First-principles data

According to DFT-HSE06, a Pt-for-Ga substitution in alpha-GaN (charge -1, spin 1, about C3v symmetry, nucleus: Ga with 4 N at 1.91 to 1.97 Å, 3.18 Å from the atom with the most spin, mean of 6 alike) (remark: the isotropic part lacks core polarization) has an isotropic ⁶⁹Ga hyperfine coupling a of -13.3 MHz and an axial ⁶⁹Ga hyperfine coupling b (A∥ = a + 2b) of 0.85 MHz.